Computed values

Q: What does r2SCAN+U give for 4H-MnSrO3 (remark: has imaginary modes)?
A: The most imaginary phonon frequency is -51 cm-1 and the highest phonon frequency is 829 cm-1.

Q: What does r²SCAN give for Pt3Zn2O8 [C2/m] (remark: has imaginary modes)?
A: The most imaginary phonon frequency is -11 cm-1, the highest phonon frequency is 699 cm-1 and the highest longitudinal phonon frequency at gamma is 699 cm-1.